| Crystal | System | Theory | Remark | Dissolution energy per atom from gaseous N₂ at the most stable site [eV] |
|---|---|---|---|---|
| an extra N atom in amorphous W2N | in one cell, at the most stable site, with nearby atoms W 2.10, W 2.12, W 2.12, W 2.16, W 2.21, W 2.22 Å away, without zero-point energy | PBEsol on rescaled r²SCAN geometries | not checked against measurements; a learned potential made the glass | -1.83 |